crystal & case & theory & remark & result \\
\hline
amorphous Al2O3 with 7.2 OH per nm² & reaction [C2H3O2]* + WF6 → F* + [C2H3O2]WF5* at a full inhibitor layer of acetic acid (bound by AcOH + OH* → C2H3O2* + H2O; 5.4 per nm²), less one molecule per cell,, 1.11 nm² cell, gas at 10 Pa & transition-state theory on rev-vdW-DF2//r2SCAN+rVV10 & not checked against measurements; one patch of a glass that a learned potential made; the product can fall back, so it assumes a further step that takes 1 s; the reference layer relaxed to a lower form; the slab has a lower form; with estimated vibrations & log10(net TOF / s⁻¹) at 250 °C, without competing reactions -15.4; log10(net TOF / s⁻¹) at 400 °C, without competing reactions -14.9; log10(net TOF / s⁻¹) at 550 °C, without competing reactions -14.6 \\
amorphous SiO₂ surface with an OH density of 4.1 nm⁻² & reaction Mo(CO)6 → Mo(CO)5* + CO at a full inhibitor layer of trimethoxy(propyl)silane (bound by Si(nPr)(OMe)3 + H* → SiC5H13O2* + CH4O; 2.8 per nm²), 1.45 nm² cell, gas at 10 Pa & transition-state theory on rev-vdW-DF2//r2SCAN+rVV10 & not checked against measurements; from a constrained structure, not a true saddle; one patch of a glass that a learned potential made; the final products' energy is unknown; the slab has a lower form; with estimated vibrations & log10(net TOF / s⁻¹) at 150 °C, without competing reactions -43.6; log10(net TOF / s⁻¹) at 250 °C, without competing reactions -35.4; log10(net TOF / s⁻¹) at 350 °C, without competing reactions -29.7 \\
clean Ru(0001) & reaction AlMe2(OiPr) → AlMe(OiPr)* + Me* (AlMe2(OiPr) = isopropoxodimethylaluminium) at a full inhibitor layer of aniline (bound by aniline → C6H6N* + ½ H2; 1.9 per nm²), 1.57 nm² cell, gas at 10 Pa & transition-state theory on rev-vdW-DF2//r2SCAN+rVV10 & not checked against measurements; the product can fall back, so it assumes a further step that takes 1 s; with estimated vibrations & log10(net TOF / s⁻¹) at 150 °C, without competing reactions -5.1; log10(net TOF / s⁻¹) at 250 °C, without competing reactions -4.2; log10(net TOF / s⁻¹) at 350 °C, without competing reactions -5.5 \\
amorphous HfO₂ surface with an OH density of 6.7 nm⁻² & reaction O-H* + HfCl4 → O-HfCl3* + HCl at a full inhibitor layer of ethanethiol (bound by EtSH + OH* → C2H5S* + H2O; 3.3 per nm²), 1.19 nm² cell, gas at 10 Pa & transition-state theory on r2SCAN+rVV10 & not checked against measurements; from a constrained structure, not a true saddle; one patch of a glass that a learned potential made; the separated products may be too high; with estimated vibrations & log10(net TOF / s⁻¹) at 150 °C, without competing reactions 4.1; log10(net TOF / s⁻¹) at 250 °C, without competing reactions 4.1; log10(net TOF / s⁻¹) at 350 °C, without competing reactions 4.0 \\
bare W(110) & reaction Si(nPr)Cl3 → SiC3H7Cl* + Cl* + Cl* (in which further bonds part too; Si(nPr)Cl3 = trichloro(propyl)silane), 1.13 nm² cell, gas at 10 Pa & transition-state theory on r2SCAN+rVV10 & this method missed its lab check on sticking probabilities; a lower path may exist; other bonds change too & log10(net TOF / s⁻¹) at 150 °C, without competing reactions 4.3; log10(net TOF / s⁻¹) at 250 °C, without competing reactions 4.0; log10(net TOF / s⁻¹) at 350 °C, without competing reactions 3.5; log10(net TOF / s⁻¹) at 450 °C, without competing reactions 3.0 \\
bare TiN(100) & reaction AlMe2(OiPr) → AlMe(OiPr)* + Me* (AlMe2(OiPr) = isopropoxodimethylaluminium), 1.16 nm² cell, gas at 10 Pa & transition-state theory on r2SCAN+rVV10 & this method missed its lab check on sticking probabilities; the product can fall back, so it assumes a further step that takes 1 s; with estimated vibrations & log10(net TOF / s⁻¹) at 150 °C, without competing reactions -16.5; log10(net TOF / s⁻¹) at 250 °C, without competing reactions -13.5; log10(net TOF / s⁻¹) at 350 °C, without competing reactions -11.5; log10(net TOF / s⁻¹) at 450 °C, without competing reactions -10.0 \\
clean Cu(111) & reaction Hf(OtBu)4 → C16H35HfO4* + H* (by C-H scission; Hf(OtBu)4 = tetrakis(tert-butoxo)hafnium) at a full inhibitor layer of aniline (bound by aniline → C6H6N* + ½ H2; 5.4 per nm²), 1.48 nm² cell, gas at 10 Pa & transition-state theory on r2SCAN+rVV10 & not checked against measurements; a surface atom is drawn up, over an unknown barrier; from a constrained structure, not a true saddle; the final products' energy is unknown; with estimated vibrations & log10(net TOF / s⁻¹) at 150 °C, without competing reactions -38.9; log10(net TOF / s⁻¹) at 250 °C, without competing reactions -32.5; log10(net TOF / s⁻¹) at 350 °C, without competing reactions -28.2 \\
amorphous Si₃N₄ surface with 4.3 NH₂ nm⁻² and 4.3 NH nm⁻² & reaction [C5H7O2]* + Ru(dmbd)(CO)3 → [C5H7O2]Ru(dmbd)(CO)2* + CO (Ru(dmbd)(CO)3 = tricarbonyl(2,3-dimethylbutadiene)ruthenium) at a full inhibitor layer of acetylacetone (enol) (bound by Hacac + NH2* → C5H7O2* + NH3; 3.4 per nm²), less one molecule per cell,, 1.16 nm² cell, gas at 10 Pa & transition-state theory on HSE06-D3(BJ)//r2SCAN+rVV10 & not checked against measurements; an unconfirmed saddle; its edge-sharing tetrahedra may be unusually reactive; one patch of a glass that a learned potential made; the slab has a lower form; with estimated vibrations & log10(net TOF / s⁻¹) at 150 °C, without competing reactions -15.4; log10(net TOF / s⁻¹) at 250 °C, without competing reactions -12.5; log10(net TOF / s⁻¹) at 350 °C, without competing reactions -10.5 \\
hydroxylated monoclinic ZrO2(-111), with 4.5 bridging OH per nm² & reaction MoCl5 → MoCl4* + Cl* at a full inhibitor layer of acetylacetone (enol) (bound by Hacac + OH* → C5H7O2* + H2O; 3.0 per nm²), less one molecule per cell,, 1.33 nm² cell, gas at 10 Pa & transition-state theory on r2SCAN+rVV10 & not checked against measurements; an unconfirmed saddle; the product can fall back, so it assumes a further step that takes 1 s; the reference layer relaxed to a lower form; with estimated vibrations & log10(net TOF / s⁻¹) at 250 °C, without competing reactions 3.8; log10(net TOF / s⁻¹) at 400 °C, without competing reactions 0.1; log10(net TOF / s⁻¹) at 550 °C, without competing reactions -2.5 \\
amorphous WO₃, OH coverage 4.1 nm⁻² (native WOx model) & reaction O-H* + HfCpCl3 → O-HfCl3* + CpH (HfCpCl3 = trichloro(cyclopentadienyl)hafnium), 1.46 nm² cell, gas at 10 Pa & transition-state theory on HSE06-D3(BJ)//r2SCAN+rVV10 & r2SCAN+rVV10 missed its lab check on sticking probabilities; one patch of a glass that a learned potential made; with estimated vibrations & log10(net TOF / s⁻¹) at 150 °C, without competing reactions 1.3; log10(net TOF / s⁻¹) at 250 °C, without competing reactions 1.2; log10(net TOF / s⁻¹) at 350 °C, without competing reactions 0.6; log10(net TOF / s⁻¹) at 450 °C, without competing reactions 0.2 \\
clean Mo(110) & reaction HfCl4 → HfCl3* + Cl* at a full inhibitor layer of acetic acid (bound by AcOH → C2H3O* + O* + ½ H2; 3.9 per nm²), 1.54 nm² cell, gas at 10 Pa & transition-state theory on optB88-vdW//r2SCAN+rVV10 & not checked against measurements; an upper limit; with estimated vibrations & log10(net TOF / s⁻¹) at 150 °C, without competing reactions 4.2; log10(net TOF / s⁻¹) at 250 °C, without competing reactions 4.1; log10(net TOF / s⁻¹) at 350 °C, without competing reactions 3.7 \\
Cu₂O(100) model of the Cu native oxide, with 5.6 bridging OH sites per nm² & reaction O-H* + Ru(PhEt)(Et-chd) → O-Ru(Et-chd)(PhEt·H)* (Ru(PhEt)(Et-chd) = (1-ethyl-1,4-cyclohexadiene)(ethylbenzene)ruthenium), 1.43 nm² cell, gas at 10 Pa & transition-state theory on r2SCAN+rVV10 & this method missed its lab check on sticking probabilities; a lower path may exist; crowded by its periodic images; the product can fall back, so it assumes a further step that takes 1 s; with estimated vibrations & log10(net TOF / s⁻¹) at 150 °C, without competing reactions -13.1; log10(net TOF / s⁻¹) at 250 °C, without competing reactions -13.7; log10(net TOF / s⁻¹) at 350 °C, without competing reactions -14.0; log10(net TOF / s⁻¹) at 450 °C, without competing reactions -14.3 \\